First-principles data

trigonal K3LiCr2O8 (P-3m1) by PBE (remark: doubtful) => direction-averaged hole mass mh (harmonic mean) 2.707 m_e